Calculated properties

GdNiBi [F-43m, #216], neutral O interstitial (O(i)), cell size N_atoms = 24 by PBEsol → total spin magnetic moment of the cell 56 μB, largest atomic spin magnetic moment 6.967 μB
FeCo11 [C2, #5], C-on-Co substitution (C(Co)) (site 4 of 4), substitution level 1/33 by r2SCAN (remark: doubtful) → total spin magnetic moment of the cell 63.12 μB